DFT results

Fe₅GaSi₂ (iron gallium silicide) in I4/mmm, with the lattice vectors of Fe₅GaGe₂ | PBEsol | avg. NN distance rNN: 2.442 angstrom | mean distance d_avg of the 8 nearest atoms from the Si site: 2.442 angstrom
K4Cd4As2BiSb in I4mm, -1.2% biaxial strain in the (110) plane | PET-OMat-S (machine-learned potential) | volume per atom: 31 Å³ per atom
SrYAuS₃ (strontium yttrium gold sulfide) in Cmcm | MACE-MPA-0+D3(BJ) (machine-learned potential) | bulk elastic modulus: 59 GPa
Hf3Sc3CoSb2 in P-62m | LDA | volume per atom: 20 Å³ per atom